compound	theory	boundary energy [J/m²]
Σ19(116) grain boundary in Mo (structure 2)	LDA (Quantum ESPRESSO, on a learned potential's structure, mesh ang: 45)	2.161